Computed values

Q: What does r2SCAN meta-GGA give for TaRh5 in P-62m?
A: The formation energy is -0.37 eV per atom.

Task: estimate the N12 result for tetragonal Ge3 Rh1 Sr1 in I4mm, tetragonal.
Answer: formation energy -0.58 eV per atom

Q: What does PET-OMat-S (machine-learned potential) give for tetragonal ordered Ta4AlSi0.5Ge0.5 in P422, tetragonal?
A: The formation energy is -0.31 eV per atom.

Task: estimate the DFT (PBEsol) result for Mg2Sn2P3As in C2.
Answer: formation energy -0.29 eV per atom